First-principles data

## O₂* → 2 O* on acac-precovered Ir(211) (1.6 acac/nm²), 1.82 nm² cell, acac: acetylacetonate
harmonic transition-state theory on r2SCAN+rVV10//rev-vdW-DF2 results
remark: the same calculation in rev-vdW-DF2 missed its lab check on clean surfaces' barriers; the layer has a lower arrangement that the search missed; the search may have missed a lower arrangement of the layer; no saddle was found on the path; may be too fast, as any rise to the separated fragments isn't counted
log10 of the site-normalized backward rate constant in s⁻¹ at unit coverages, 300 °C: -11.5

## elementary step Si₃H₈* → SiH₃SiHSiH₃* + H* on tetragonal MoSi₂(112) (Si termination) with C₆H₆ pre-adsorbed at 1.8 per nm², 1.65 nm² surface supercell
harmonic transition-state theory on rev-vdW-DF2 results
remark: this method missed its lab check on clean surfaces' barriers; an adsorbed state may be short-lived
log10 of the site-normalized backward rate constant in s⁻¹ at unit coverages, 300 °C: 0.4